Q: What does HSE give for NaAsF4 (space group P21/c)?
A: The calculated minimum direct band gap is 6.74 eV and the calculated electronic band gap Eg with SOC included is 6.66 eV.